Calculated properties

Compound  System  Method  Remark  Result
gas-phase reaction between WO2Cl2 and GeH2 yielding the insertion product WO2(GeH2Cl)Cl  -  ωB97M-V//ωB97X-D3(BJ)  this method missed its lab check on activation energies  transition-state enthalpy at 298 K (relative to the separated reactants, singlet path, step 2 of 2) -121.7 kJ/mol
gas-phase reaction of RhCl(CO) with SiHCl3 giving the oxidative-addition product RhH(SiCl3)Cl(CO)  -  CCSD(T)//ωB97X-D3(BJ)  the same calculation in ωB97M-V missed its lab check on activation energies; its basis overbinds saddles with such heavy atoms, so the barrier is probably too low  transition-state enthalpy at 298 K (relative to the separated reactants, triplet path, step 2 of 2) 48.1 kJ/mol
the gas-phase ligand exchange TiI4 + Ga(CH3)3 → Ti(CH3)I3 + Ga(CH3)2I  -  ωB97M-V//ωB97X-D3(BJ)  not checked against measurements  transition-state enthalpy at 298 K (relative to the separated reactants, singlet path, step 1 of 2) 11.7 kJ/mol
vapor-phase exchange reaction [Rh(hfac)(CO)2] + AlH(CH3)2 → RhH(CO)2 + [Al(hfac)(CH3)2]  hfac: hexafluoroacetylacetonate  ωB97M-V//ωB97X-D3(BJ)  not checked against measurements  transition-state enthalpy at 298 K (relative to the separated reactants, singlet path, step 2 of 2) -122.1 kJ/mol
ScCl3 + SiF4 → ScCl2F + SiClF3 (gas-phase ligand exchange)  -  PBE0-D3(BJ)//ωB97X-D3(BJ)  not checked against measurements; the saddle lies below the separated products; part of the path wasn't followed, so the barrier may be higher  transition-state enthalpy at 298 K (relative to the separated reactants, singlet path) 4.0 kJ/mol
protonolysis reaction PtF6(g) + HCl(g) → PtClF5(g) + HF(g)  -  r2SCAN-D4//ωB97X-D3(BJ)  the same calculation in ωB97M-V missed its lab check on activation energies; strong spin-orbit coupling is left out  transition-state enthalpy at 298 K (relative to the separated reactants, triplet path, step 2 of 2) 44.1 kJ/mol
gas-phase addition MoO2(acac)2 + BH3 → MoH(O)(BH2O)(acac)2  acac: acetylacetonate  r2SCAN-D4//ωB97X-D3(BJ)  not checked against measurements  transition-state enthalpy at 298 K (relative to the separated reactants, singlet path, step 2 of 2) -45.1 kJ/mol
gas-phase addition MoO2(acac)2 + BCl3 → MoO(BCl2O)(acac)2Cl  acac: acetylacetonate  PBE0-D3(BJ)//ωB97X-D3(BJ)  not checked against measurements  transition-state enthalpy at 298 K (relative to the separated reactants, singlet path, step 1 of 2) -11.8 kJ/mol
gas-phase ligand exchange Rh(CH2CHCH2)3 + Al(N(CH3)2)3 → Rh(CH2CHCH2)2(N(CH3)2) + Al(CH2CHCH2)(N(CH3)2)2  -  ωB97M-V//ωB97X-D3(BJ)  not checked against measurements  transition-state enthalpy at 298 K (relative to the separated reactants, singlet path, step 1 of 2) 57.4 kJ/mol
addition reaction VOCl3 + BCl3 → V(BCl2O)Cl4 in the gas phase  -  ωB97M-V//ωB97X-D3(BJ)  not checked against measurements  transition-state enthalpy at 298 K (relative to the separated reactants, singlet path, step 1 of 2) 67.1 kJ/mol
ligand-exchange reaction (cod)Pt(CH3)2 + SiH(CH3)3 → (cod)PtH(CH3) + Si(CH3)4 in the gas phase  cod: 1,5-cyclooctadiene  PW6B95-D3(BJ)//ωB97X-D3(BJ)  not checked against measurements; part of the path wasn't followed, so the barrier may be higher  transition-state enthalpy at 298 K (relative to the separated reactants, singlet path, step 2 of 2) 76.1 kJ/mol